Relaxed structures from a DFT study of In on Nb's site at the 1/2⟨111⟩ edge dislocation in Nb (Im-3m)

They can include metastable forms and reference structures, such as a clean host or a free molecule. Learned potentials proposed many of the starting structures, and made any amorphous part.

The defect in the dipole's cell (InNb413), relaxed in PBEsol with the first 233 atoms held:
414
Lattice="32.6508 0 0 0.5205 27.8185 -2.6723 0 0 8.0168" pbc="T T T"
Nb 3.41 17.716 -1.375
Nb 6.192 17.789 -1.361
Nb 11.954 26.943 -1.353
Nb 9.033 27.004 -1.351
Nb 8.995 17.804 -1.336
Nb 3.279 22.367 -1.34
Nb 6.155 22.422 -1.344
Nb 9.017 22.437 -1.348
Nb 32.827 26.71 -1.335
Nb 3.171 26.859 -1.346
Nb 6.121 26.969 -1.348
Nb 3.302 5.685 -0.053
Nb 6.39 5.885 -0.086
Nb 30.233 0.993 -0.014
Nb 0.581 1.146 -0.026
Nb 15.481 1.141 0.003
Nb 3.584 1.307 -0.032
Nb 12.477 1.31 0.004
Nb 6.557 1.438 -0.029
Nb 9.505 1.443 -0.002
Nb 21.5 5.403 -0.008
Nb 24.36 5.384 -0.013
Nb 27.224 5.407 -0.016
Nb 18.624 5.462 0.002
Nb 30.104 5.469 -0.021
Nb 0.351 5.561 -0.037
Nb 15.724 5.557 0.021
Nb 12.765 5.692 0.037
Nb 29.946 10.129 0.016
Nb 32.67 10.267 0.012
Nb 2.693 10.448 0
Nb 13.425 10.468 -0.014
Nb 5.356 10.669 -0.003
Nb 10.761 10.688 -0.009
Nb 8.059 10.792 -0.005
Nb 2.559 15.285 -0.034
Nb 5.293 15.411 -0.029
Nb 10.831 15.423 0.014
Nb 8.061 15.461 -0.008
Nb 2.405 20.04 -0.023
Nb 5.227 20.105 -0.019
Nb 8.063 20.132 -0.009
Nb 10.899 20.116 -0.001
Nb 2.25 24.59 0.007
Nb 5.172 24.683 -0.001
Nb 8.065 24.728 -0.011
Nb 10.952 24.707 -0.021
Nb 9.659 5.895 0.06
Nb 4.67 8.166 1.25
Nb 7.227 8.385 1.241
Nb 20.5 3.145 1.339
Nb 23.394 3.094 1.328
Nb 26.281 3.11 1.319
Nb 17.57 3.249 1.349
Nb 29.187 3.184 1.31
Nb 32.135 3.3 1.299
Nb 2.482 3.455 1.286
Nb 5.515 3.633 1.29
Nb 8.533 3.694 1.328
Nb 20.587 7.726 1.312
Nb 23.418 7.691 1.316
Nb 26.255 7.699 1.328
Nb 29.085 7.746 1.334
Nb 17.778 7.8 1.318
Nb 31.895 7.833 1.331
Nb 15.009 7.916 1.344
Nb 2.006 7.959 1.305
Nb 1.711 12.812 1.332
Nb 4.395 12.996 1.317
Nb 12.624 12.958 1.338
Nb 7.131 13.103 1.322
Nb 9.905 13.091 1.343
Nb 1.579 17.634 1.296
Nb 4.333 17.747 1.3
Nb 7.125 17.8 1.319
Nb 9.928 17.796 1.343
Nb 1.353 22.313 1.34
Nb 4.239 22.39 1.33
Nb 7.11 22.431 1.327
Nb 9.97 22.432 1.323
Nb 1.178 26.762 1.334
Nb 4.16 26.903 1.324
Nb 12.938 26.906 1.319
Nb 7.095 26.991 1.324
Nb 10.002 26.994 1.32
Nb 14.587 3.4 1.363
Nb 11.556 3.588 1.361
Nb 12.324 8.103 1.392
Nb 9.76 8.363 1.449
Nb 1.583 1.199 2.643
Nb 4.579 1.356 2.639
Nb 7.54 1.46 2.65
Nb 31.067 5.497 2.647
Nb 1.327 5.598 2.631
Nb 4.307 5.744 2.611
Nb 7.445 5.911 2.619
Nb 0.761 15.171 2.644
Nb 3.465 15.334 2.638
Nb 6.213 15.436 2.649
Nb 3.344 20.066 2.65
Nb 11.918 24.685 2.648
Nb 31.23 1.042 2.654
Nb 13.477 1.254 2.675
Nb 10.491 1.409 2.674
Nb 19.585 5.438 2.669
Nb 22.454 5.392 2.662
Nb 25.314 5.388 2.658
Nb 28.182 5.424 2.655
Nb 16.697 5.521 2.687
Nb 13.761 5.641 2.702
Nb 10.708 5.841 2.738
Nb 30.86 10.171 2.688
Nb 0.913 10.322 2.68
Nb 14.311 10.4 2.653
Nb 3.578 10.52 2.668
Nb 11.655 10.622 2.663
Nb 6.257 10.727 2.669
Nb 8.96 10.781 2.669
Nb 11.748 15.392 2.689
Nb 8.987 15.458 2.673
Nb 6.172 20.118 2.656
Nb 9.008 20.131 2.667
Nb 32.925 24.504 2.688
Nb 3.228 24.626 2.676
Nb 6.139 24.705 2.668
Nb 9.026 24.729 2.659
Nb 5.519 8.267 3.889
Nb 21.468 3.121 4.008
Nb 24.356 3.092 3.997
Nb 27.246 3.13 3.988
Nb 18.552 3.208 4.018
Nb 30.165 3.218 3.98
Nb 0.478 3.348 3.967
Nb 15.587 3.345 4.031
Nb 3.492 3.516 3.958
Nb 12.568 3.525 4.036
Nb 6.523 3.672 3.973
Nb 9.539 3.677 4.014
Nb 21.529 7.71 3.985
Nb 24.364 7.689 3.992
Nb 27.2 7.711 4.003
Nb 18.711 7.77 3.987
Nb 30.025 7.771 4.008
Nb 0.172 7.871 3.996
Nb 15.926 7.873 4.006
Nb 2.905 8.016 3.965
Nb 13.208 8.029 4.043
Nb 8.07 8.384 3.988
Nb 32.579 12.689 4.011
Nb 2.602 12.876 4
Nb 5.299 13.046 3.986
Nb 8.057 13.111 4.001
Nb 10.819 13.059 4.019
Nb 2.492 17.678 3.969
Nb 5.261 17.772 3.977
Nb 8.06 17.805 4
Nb 10.86 17.782 4.021
Nb 2.317 22.342 4.008
Nb 5.198 22.408 4.001
Nb 8.063 22.436 3.999
Nb 10.923 22.423 3.994
Nb 31.825 26.657 4.012
Nb 2.176 26.812 4.002
Nb 5.144 26.94 3.997
Nb 13.928 26.86 3.991
Nb 8.065 27.003 3.995
Nb 10.976 26.972 3.992
Nb 10.613 8.295 4.126
Nb 29.24 0.946 5.333
Nb 32.231 1.093 5.322
Nb 14.479 1.197 5.348
Nb 2.585 1.254 5.315
Nb 5.571 1.402 5.312
Nb 11.483 1.362 5.349
Nb 8.523 1.462 5.334
Nb 20.543 5.418 5.339
Nb 23.407 5.386 5.333
Nb 26.268 5.395 5.329
Nb 29.142 5.445 5.326
Nb 32.032 5.528 5.313
Nb 2.31 5.639 5.299
Nb 5.342 5.82 5.266
Nb 15.199 10.337 5.321
Nb 1.804 10.383 5.349
Nb 12.541 10.544 5.335
Nb 4.464 10.599 5.34
Nb 9.86 10.743 5.339
Nb 7.158 10.771 5.339
Nb 1.658 15.23 5.313
Nb 4.376 15.377 5.312
Nb 7.136 15.454 5.328
Nb 1.47 20.009 5.324
Nb 4.285 20.088 5.324
Nb 7.117 20.128 5.332
Nb 9.954 20.126 5.343
Nb 4.203 24.656 5.346
Nb 7.102 24.72 5.337
Nb 9.988 24.722 5.328
Nb 17.661 5.49 5.352
Nb 14.746 5.596 5.37
Nb 11.752 5.76 5.393
Nb 8.58 5.912 5.356
Nb 31.768 10.217 5.36
Nb 9.91 15.445 5.353
Nb 1.266 24.55 5.356
Nb 31.147 3.257 6.648
Nb 1.477 3.4 6.634
Nb 4.504 3.579 6.631
Nb 3.794 8.084 6.621
Nb 6.368 8.347 6.551
Nb 22.432 3.104 6.676
Nb 25.318 3.097 6.667
Nb 19.529 3.174 6.687
Nb 28.215 3.155 6.657
Nb 16.581 3.294 6.699
Nb 13.58 3.459 6.709
Nb 10.547 3.64 6.699
Nb 7.53 3.692 6.659
Nb 19.647 7.746 6.658
Nb 22.473 7.699 6.658
Nb 25.31 7.691 6.669
Nb 28.143 7.726 6.677
Nb 16.848 7.834 6.669
Nb 30.961 7.8 6.679
Nb 1.093 7.912 6.66
Nb 14.101 7.968 6.701
Nb 8.903 8.386 6.742
Nb 0.82 12.751 6.68
Nb 3.497 12.938 6.667
Nb 11.725 13.014 6.689
Nb 6.211 13.083 6.66
Nb 8.982 13.107 6.681
Nb 11.458 8.194 6.768
Nb 22.568 17.086 -1.369
Nb 25.26 17.079 -1.351
Nb 27.968 17.217 -1.353
Nb 19.893 17.285 -1.356
Nb 30.634 17.416 -1.365
Nb 0.672 17.584 -1.375
Nb 20.692 22.047 -1.415
Nb 17.662 22.24 -1.382
Nb 11.877 22.415 -1.351
Nb 14.745 22.354 -1.361
Nb 20.933 26.454 -1.359
Nb 17.939 26.642 -1.363
Nb 14.931 26.812 -1.356
Nb 17.219 17.491 -1.337
Nb 14.53 17.649 -1.319
Nb 11.782 17.759 -1.319
Nb 23.92 21.905 -1.346
Nb 27.135 22.011 -1.294
Nb 30.135 22.17 -1.319
Nb 33.044 22.28 -1.329
Nb 23.888 26.355 -1.33
Nb 26.84 26.419 -1.314
Nb 29.827 26.56 -1.324
Nb 21.762 19.524 -0.224
Nb 19.192 19.8 -0.068
Nb 24.346 0.817 0
Nb 21.438 0.855 -0.001
Nb 27.268 0.875 -0.006
Nb 18.487 0.974 -0.002
Nb 21.577 10.043 -0.04
Nb 24.375 10.018 -0.021
Nb 27.174 10.042 0.003
Nb 18.808 10.133 -0.044
Nb 16.091 10.275 -0.032
Nb 24.397 14.687 -0.042
Nb 21.625 14.779 -0.037
Nb 27.135 14.775 -0.007
Nb 18.915 14.922 -0.026
Nb 29.836 14.928 -0.016
Nb 16.248 15.125 -0.003
Nb 32.515 15.113 -0.025
Nb 13.559 15.298 0.014
Nb 29.543 19.788 0.006
Nb 32.264 19.93 -0.014
Nb 16.477 19.961 -0.029
Nb 13.704 20.063 0.003
Nb 22.874 24.127 -0.013
Nb 25.917 24.144 0.025
Nb 19.848 24.298 -0.047
Nb 28.944 24.306 0.029
Nb 16.831 24.496 -0.046
Nb 31.942 24.463 0.019
Nb 13.865 24.633 -0.031
Nb 24.326 19.439 0.097
Nb 26.899 19.566 0.085
Nb 21.717 21.95 1.245
Nb 20.695 12.438 1.288
Nb 23.454 12.366 1.307
Nb 26.227 12.382 1.33
Nb 28.974 12.474 1.342
Nb 17.976 12.579 1.298
Nb 31.682 12.631 1.341
Nb 15.297 12.763 1.314
Nb 23.475 17.005 1.287
Nb 26.176 17.116 1.319
Nb 20.762 17.217 1.312
Nb 28.862 17.279 1.31
Nb 18.115 17.423 1.325
Nb 31.525 17.476 1.303
Nb 15.428 17.597 1.343
Nb 18.647 22.203 1.273
Nb 31.105 22.211 1.349
Nb 15.71 22.328 1.298
Nb 12.831 22.397 1.319
Nb 21.923 26.403 1.322
Nb 18.944 26.574 1.31
Nb 30.83 26.612 1.345
Nb 15.932 26.757 1.314
Nb 12.702 17.731 1.356
Nb 25.099 21.935 1.356
Nb 28.162 22.08 1.364
Nb 24.866 26.358 1.356
Nb 27.832 26.464 1.355
In 22.613 19.431 2.55
Nb 22.507 10.031 2.637
Nb 19.725 10.097 2.628
Nb 16.99 10.225 2.634
Nb 22.541 14.742 2.632
Nb 19.818 14.882 2.637
Nb 19.926 19.734 2.562
Nb 17.331 19.919 2.645
Nb 20.873 24.209 2.621
Nb 17.827 24.437 2.625
Nb 14.843 24.596 2.637
Nb 22.41 0.827 2.672
Nb 25.315 0.826 2.669
Nb 19.478 0.926 2.672
Nb 28.25 0.909 2.666
Nb 16.488 1.084 2.674
Nb 25.308 10.019 2.661
Nb 28.101 10.068 2.681
Nb 25.305 14.732 2.655
Nb 28.038 14.816 2.663
Nb 30.727 14.988 2.652
Nb 17.136 15.058 2.662
Nb 14.459 15.242 2.682
Nb 27.825 19.645 2.722
Nb 30.436 19.837 2.673
Nb 0.547 19.97 2.653
Nb 14.638 20.032 2.671
Nb 11.832 20.104 2.675
Nb 23.895 24.107 2.682
Nb 26.924 24.196 2.702
Nb 29.945 24.363 2.702
Nb 25.307 19.468 2.788
Nb 19.635 22.128 3.938
Nb 21.613 12.407 3.959
Nb 24.379 12.366 3.985
Nb 27.146 12.406 4.005
Nb 18.877 12.526 3.962
Nb 29.881 12.52 4.017
Nb 16.189 12.7 3.981
Nb 13.516 12.892 4.001
Nb 21.651 17.114 4.007
Nb 24.389 17.064 3.985
Nb 27.074 17.153 3.991
Nb 29.748 17.346 3.986
Nb 18.986 17.361 3.996
Nb 16.322 17.54 4.019
Nb 32.423 17.532 3.971
Nb 13.62 17.693 4.029
Nb 22.833 21.954 3.979
Nb 29.139 22.129 4.039
Nb 32.078 22.242 4.019
Nb 16.673 22.293 3.976
Nb 13.79 22.38 3.989
Nb 22.905 26.378 4
Nb 25.851 26.386 4.03
Nb 19.942 26.512 3.982
Nb 28.826 26.509 4.023
Nb 16.936 26.699 3.984
Nb 26.08 21.95 4.069
Nb 20.948 19.634 5.142
Nb 23.377 0.816 5.344
Nb 26.289 0.846 5.339
Nb 20.46 0.883 5.344
Nb 17.491 1.024 5.344
Nb 23.44 10.019 5.316
Nb 26.241 10.028 5.341
Nb 20.648 10.07 5.302
Nb 17.894 10.175 5.303
Nb 23.458 14.737 5.309
Nb 26.227 14.739 5.336
Nb 20.708 14.792 5.32
Nb 28.938 14.871 5.333
Nb 18.025 14.999 5.327
Nb 31.621 15.048 5.321
Nb 15.351 15.182 5.349
Nb 23.547 19.457 5.315
Nb 18.298 19.86 5.305
Nb 31.353 19.885 5.336
Nb 15.555 20.003 5.346
Nb 12.772 20.086 5.35
Nb 21.879 24.187 5.32
Nb 18.842 24.363 5.297
Nb 15.835 24.547 5.305
Nb 12.886 24.664 5.317
Nb 29.026 10.094 5.357
Nb 12.653 15.349 5.36
Nb 28.662 19.719 5.388
Nb 24.9 24.127 5.355
Nb 27.932 24.247 5.376
Nb 30.946 24.411 5.369
Nb 26.08 19.49 5.456
Nb 22.531 12.38 6.639
Nb 19.785 12.477 6.632
Nb 17.08 12.64 6.647
Nb 25.301 12.368 6.666
Nb 28.062 12.437 6.683
Nb 30.784 12.574 6.688
Nb 14.407 12.827 6.666

The defect in the dipole's cell (InNb413), relaxed in PBEsol with the first 233 atoms held:
414
Lattice="32.6508 0 0 0.5205 27.8185 -2.6723 0 0 8.0168" pbc="T T T"
Nb 3.41 17.716 -1.375
Nb 6.192 17.789 -1.361
Nb 11.879 22.409 -1.353
Nb 14.924 26.809 -1.356
Nb 11.954 26.943 -1.353
Nb 9.033 27.004 -1.351
Nb 8.995 17.804 -1.336
Nb 11.789 17.762 -1.32
Nb 3.279 22.367 -1.34
Nb 6.155 22.422 -1.344
Nb 9.017 22.437 -1.348
Nb 32.827 26.71 -1.335
Nb 3.171 26.859 -1.346
Nb 6.121 26.969 -1.348
Nb 3.302 5.685 -0.053
Nb 6.39 5.885 -0.086
Nb 30.233 0.993 -0.014
Nb 0.581 1.146 -0.026
Nb 15.481 1.141 0.003
Nb 3.584 1.307 -0.032
Nb 12.477 1.31 0.004
Nb 6.557 1.438 -0.029
Nb 9.505 1.443 -0.002
Nb 21.5 5.403 -0.008
Nb 24.36 5.384 -0.013
Nb 27.224 5.407 -0.016
Nb 18.624 5.462 0.002
Nb 30.104 5.469 -0.021
Nb 0.351 5.561 -0.037
Nb 15.724 5.557 0.021
Nb 12.765 5.692 0.037
Nb 16.091 10.279 -0.03
Nb 32.67 10.267 0.012
Nb 2.693 10.448 0
Nb 13.425 10.468 -0.014
Nb 5.356 10.669 -0.003
Nb 10.761 10.688 -0.009
Nb 8.059 10.792 -0.005
Nb 2.559 15.285 -0.034
Nb 5.293 15.411 -0.029
Nb 10.831 15.423 0.014
Nb 8.061 15.461 -0.008
Nb 2.405 20.04 -0.023
Nb 5.227 20.105 -0.019
Nb 8.063 20.132 -0.009
Nb 10.899 20.116 -0.001
Nb 2.25 24.59 0.007
Nb 5.172 24.683 -0.001
Nb 8.065 24.728 -0.011
Nb 10.952 24.707 -0.021
Nb 9.659 5.895 0.06
Nb 4.67 8.166 1.25
Nb 7.227 8.385 1.241
Nb 20.5 3.145 1.339
Nb 23.394 3.094 1.328
Nb 26.281 3.11 1.319
Nb 17.57 3.249 1.349
Nb 29.187 3.184 1.31
Nb 32.135 3.3 1.299
Nb 2.482 3.455 1.286
Nb 5.515 3.633 1.29
Nb 8.533 3.694 1.328
Nb 20.587 7.726 1.312
Nb 23.418 7.691 1.316
Nb 26.255 7.699 1.328
Nb 29.085 7.746 1.334
Nb 17.778 7.8 1.318
Nb 31.895 7.833 1.331
Nb 15.009 7.916 1.344
Nb 2.006 7.959 1.305
Nb 1.711 12.812 1.332
Nb 4.395 12.996 1.317
Nb 12.624 12.958 1.338
Nb 7.131 13.103 1.322
Nb 9.905 13.091 1.343
Nb 4.333 17.747 1.3
Nb 7.125 17.8 1.319
Nb 9.928 17.796 1.343
Nb 4.239 22.39 1.33
Nb 7.11 22.431 1.327
Nb 9.97 22.432 1.323
Nb 1.178 26.762 1.334
Nb 4.16 26.903 1.324
Nb 12.938 26.906 1.319
Nb 7.095 26.991 1.324
Nb 10.002 26.994 1.32
Nb 14.587 3.4 1.363
Nb 11.556 3.588 1.361
Nb 12.324 8.103 1.392
Nb 9.76 8.363 1.449
Nb 1.583 1.199 2.643
Nb 4.579 1.356 2.639
Nb 7.54 1.46 2.65
Nb 31.067 5.497 2.647
Nb 1.327 5.598 2.631
Nb 4.307 5.744 2.611
Nb 7.445 5.911 2.619
Nb 3.465 15.334 2.638
Nb 6.213 15.436 2.649
Nb 3.344 20.066 2.65
Nb 11.918 24.685 2.648
Nb 31.23 1.042 2.654
Nb 16.484 1.085 2.673
Nb 13.477 1.254 2.675
Nb 10.491 1.409 2.674
Nb 19.585 5.438 2.669
Nb 22.454 5.392 2.662
Nb 25.314 5.388 2.658
Nb 28.182 5.424 2.655
Nb 16.697 5.521 2.687
Nb 13.761 5.641 2.702
Nb 10.708 5.841 2.738
Nb 30.86 10.171 2.688
Nb 0.913 10.322 2.68
Nb 14.311 10.4 2.653
Nb 3.578 10.52 2.668
Nb 11.655 10.622 2.663
Nb 6.257 10.727 2.669
Nb 8.96 10.781 2.669
Nb 11.748 15.392 2.689
Nb 8.987 15.458 2.673
Nb 6.172 20.118 2.656
Nb 9.008 20.131 2.667
Nb 11.842 20.102 2.672
Nb 3.228 24.626 2.676
Nb 6.139 24.705 2.668
Nb 9.026 24.729 2.659
Nb 5.519 8.267 3.889
Nb 21.468 3.121 4.008
Nb 24.356 3.092 3.997
Nb 27.246 3.13 3.988
Nb 18.552 3.208 4.018
Nb 30.165 3.218 3.98
Nb 0.478 3.348 3.967
Nb 15.587 3.345 4.031
Nb 3.492 3.516 3.958
Nb 12.568 3.525 4.036
Nb 6.523 3.672 3.973
Nb 9.539 3.677 4.014
Nb 21.529 7.71 3.985
Nb 24.364 7.689 3.992
Nb 27.2 7.711 4.003
Nb 18.711 7.77 3.987
Nb 30.025 7.771 4.008
Nb 0.172 7.871 3.996
Nb 15.926 7.873 4.006
Nb 2.905 8.016 3.965
Nb 13.208 8.029 4.043
Nb 8.07 8.384 3.988
Nb 2.602 12.876 4
Nb 13.518 12.897 4.004
Nb 5.299 13.046 3.986
Nb 8.057 13.111 4.001
Nb 10.819 13.059 4.019
Nb 2.492 17.678 3.969
Nb 5.261 17.772 3.977
Nb 8.06 17.805 4
Nb 10.86 17.782 4.021
Nb 2.317 22.342 4.008
Nb 5.198 22.408 4.001
Nb 8.063 22.436 3.999
Nb 10.923 22.423 3.994
Nb 2.176 26.812 4.002
Nb 5.144 26.94 3.997
Nb 13.928 26.86 3.991
Nb 8.065 27.003 3.995
Nb 10.976 26.972 3.992
Nb 10.613 8.295 4.126
Nb 32.231 1.093 5.322
Nb 14.479 1.197 5.348
Nb 2.585 1.254 5.315
Nb 5.571 1.402 5.312
Nb 11.483 1.362 5.349
Nb 8.523 1.462 5.334
Nb 20.543 5.418 5.339
Nb 23.407 5.386 5.333
Nb 26.268 5.395 5.329
Nb 29.142 5.445 5.326
Nb 32.032 5.528 5.313
Nb 2.31 5.639 5.299
Nb 5.342 5.82 5.266
Nb 15.199 10.337 5.321
Nb 1.804 10.383 5.349
Nb 12.541 10.544 5.335
Nb 4.464 10.599 5.34
Nb 9.86 10.743 5.339
Nb 7.158 10.771 5.339
Nb 1.658 15.23 5.313
Nb 4.376 15.377 5.312
Nb 7.136 15.454 5.328
Nb 4.285 20.088 5.324
Nb 7.117 20.128 5.332
Nb 9.954 20.126 5.343
Nb 4.203 24.656 5.346
Nb 7.102 24.72 5.337
Nb 9.988 24.722 5.328
Nb 12.888 24.658 5.317
Nb 17.661 5.49 5.352
Nb 14.746 5.596 5.37
Nb 11.752 5.76 5.393
Nb 8.58 5.912 5.356
Nb 31.768 10.217 5.36
Nb 9.91 15.445 5.353
Nb 12.66 15.353 5.362
Nb 1.266 24.55 5.356
Nb 31.147 3.257 6.648
Nb 1.477 3.4 6.634
Nb 4.504 3.579 6.631
Nb 3.794 8.084 6.621
Nb 6.368 8.347 6.551
Nb 22.432 3.104 6.676
Nb 25.318 3.097 6.667
Nb 19.529 3.174 6.687
Nb 28.215 3.155 6.657
Nb 16.581 3.294 6.699
Nb 13.58 3.459 6.709
Nb 10.547 3.64 6.699
Nb 7.53 3.692 6.659
Nb 19.647 7.746 6.658
Nb 22.473 7.699 6.658
Nb 25.31 7.691 6.669
Nb 28.143 7.726 6.677
Nb 16.848 7.834 6.669
Nb 30.961 7.8 6.679
Nb 1.093 7.912 6.66
Nb 14.101 7.968 6.701
Nb 8.903 8.386 6.742
Nb 0.82 12.751 6.68
Nb 3.497 12.938 6.667
Nb 11.725 13.014 6.689
Nb 6.211 13.083 6.66
Nb 8.982 13.107 6.681
Nb 11.458 8.194 6.768
Nb 25.294 17.077 -1.36
Nb 27.967 17.215 -1.357
Nb 30.639 17.409 -1.364
Nb 0.673 17.582 -1.378
Nb 20.625 22.072 -1.407
Nb 17.643 22.253 -1.369
Nb 14.751 22.351 -1.36
Nb 20.936 26.461 -1.366
Nb 17.936 26.644 -1.363
Nb 22.556 17.053 -1.329
Nb 19.879 17.294 -1.346
Nb 17.221 17.485 -1.327
Nb 14.536 17.652 -1.317
Nb 23.882 21.921 -1.336
Nb 27.118 22.009 -1.285
Nb 30.13 22.176 -1.313
Nb 33.047 22.278 -1.332
Nb 23.889 26.356 -1.341
Nb 26.836 26.414 -1.314
Nb 29.824 26.559 -1.324
Nb 21.813 19.549 -0.211
Nb 24.348 0.812 -0.004
Nb 21.44 0.851 -0.003
Nb 27.266 0.872 -0.007
Nb 18.487 0.974 -0.004
Nb 21.575 10.046 -0.038
Nb 24.373 10.014 -0.019
Nb 27.172 10.042 0.004
Nb 18.805 10.133 -0.043
Nb 29.945 10.129 0.015
Nb 21.615 14.743 -0.02
Nb 24.381 14.725 -0.025
Nb 27.139 14.769 -0.006
Nb 18.919 14.939 -0.019
Nb 29.834 14.929 -0.017
Nb 16.248 15.124 0.001
Nb 32.514 15.109 -0.027
Nb 13.56 15.302 0.014
Nb 24.389 19.449 0.048
Nb 19.204 19.803 -0.045
Nb 29.554 19.784 0.025
Nb 32.273 19.928 -0.019
Nb 16.481 19.965 -0.002
Nb 13.711 20.061 0.004
Nb 22.885 24.144 -0.02
Nb 25.905 24.141 0.019
Nb 19.843 24.302 -0.048
Nb 28.938 24.303 0.03
Nb 16.823 24.498 -0.043
Nb 31.942 24.463 0.019
Nb 13.861 24.631 -0.03
Nb 26.933 19.561 0.087
Nb 21.714 21.976 1.249
Nb 20.695 12.437 1.291
Nb 23.453 12.364 1.306
Nb 26.224 12.38 1.331
Nb 28.974 12.476 1.341
Nb 17.976 12.584 1.3
Nb 31.682 12.63 1.34
Nb 15.298 12.766 1.316
Nb 23.471 17.048 1.311
Nb 26.166 17.114 1.315
Nb 20.787 17.219 1.322
Nb 28.859 17.287 1.314
Nb 18.117 17.433 1.335
Nb 31.528 17.475 1.301
Nb 1.58 17.631 1.295
Nb 18.639 22.196 1.291
Nb 31.116 22.213 1.345
Nb 1.359 22.313 1.336
Nb 15.708 22.321 1.308
Nb 12.834 22.395 1.319
Nb 21.923 26.407 1.312
Nb 24.872 26.352 1.348
Nb 18.938 26.586 1.307
Nb 30.828 26.613 1.346
Nb 15.928 26.758 1.314
Nb 15.44 17.603 1.352
Nb 12.707 17.731 1.355
Nb 25.017 21.9 1.371
Nb 28.153 22.073 1.364
Nb 27.83 26.46 1.357
Nb 22.639 19.465 2.479
Nb 22.506 10.027 2.639
Nb 19.725 10.097 2.629
Nb 16.989 10.225 2.636
Nb 22.538 14.746 2.643
Nb 25.317 14.688 2.639
Nb 19.813 14.866 2.644
Nb 0.759 15.172 2.644
Nb 20.089 19.735 2.597
Nb 17.397 19.917 2.638
Nb 20.854 24.238 2.625
Nb 17.824 24.443 2.623
Nb 14.843 24.594 2.638
Nb 22.413 0.83 2.669
Nb 25.317 0.825 2.669
Nb 19.478 0.927 2.667
Nb 28.25 0.909 2.665
Nb 25.308 10.02 2.661
Nb 28.103 10.064 2.681
Nb 28.041 14.82 2.663
Nb 30.729 14.988 2.651
Nb 17.142 15.066 2.666
Nb 14.462 15.246 2.683
Nb 27.769 19.651 2.722
Nb 30.448 19.846 2.662
Nb 0.542 19.97 2.65
Nb 14.639 20.033 2.675
Nb 23.875 24.11 2.665
Nb 26.919 24.179 2.701
Nb 29.949 24.362 2.699
Nb 32.935 24.511 2.686
Nb 25.194 19.448 2.817
Nb 22.755 21.91 3.923
Nb 19.632 22.154 3.944
Nb 21.61 12.406 3.966
Nb 24.377 12.359 3.991
Nb 27.147 12.403 4.01
Nb 18.877 12.528 3.969
Nb 29.881 12.52 4.015
Nb 16.189 12.703 3.982
Nb 32.576 12.691 4.011
Nb 24.385 16.995 3.961
Nb 21.659 17.155 3.992
Nb 27.083 17.163 3.985
Nb 29.753 17.346 3.976
Nb 19.01 17.361 3.998
Nb 16.333 17.547 4.014
Nb 32.422 17.531 3.97
Nb 13.623 17.695 4.029
Nb 26.134 21.96 4.049
Nb 29.165 22.135 4.025
Nb 32.081 22.25 4.015
Nb 16.679 22.291 3.967
Nb 13.79 22.373 3.988
Nb 22.908 26.37 3.995
Nb 25.848 26.373 4.03
Nb 19.942 26.52 3.979
Nb 28.826 26.509 4.025
Nb 16.932 26.701 3.985
Nb 31.831 26.664 4.014
Nb 20.812 19.659 5.219
Nb 23.381 0.814 5.341
Nb 26.289 0.843 5.34
Nb 20.462 0.887 5.341
Nb 17.488 1.03 5.344
Nb 29.238 0.95 5.336
Nb 23.439 10.02 5.318
Nb 26.242 10.027 5.342
Nb 20.647 10.067 5.303
Nb 17.894 10.179 5.304
Nb 23.46 14.719 5.315
Nb 26.222 14.749 5.335
Nb 20.719 14.828 5.31
Nb 28.938 14.868 5.332
Nb 18.031 14.999 5.332
Nb 31.619 15.048 5.321
In 23.495 19.382 5.276
Nb 18.247 19.87 5.312
Nb 31.35 19.884 5.333
Nb 1.479 20.006 5.321
Nb 15.569 19.997 5.341
Nb 12.771 20.085 5.346
Nb 21.875 24.159 5.296
Nb 18.825 24.38 5.296
Nb 15.827 24.551 5.306
Nb 29.025 10.097 5.358
Nb 15.358 15.187 5.351
Nb 28.71 19.723 5.369
Nb 24.894 24.103 5.362
Nb 27.932 24.243 5.375
Nb 30.949 24.418 5.37
Nb 26.184 19.508 5.464
Nb 22.531 12.381 6.64
Nb 19.781 12.479 6.635
Nb 17.082 12.641 6.65
Nb 25.303 12.368 6.668
Nb 28.062 12.436 6.683
Nb 30.783 12.572 6.688
Nb 14.408 12.829 6.667
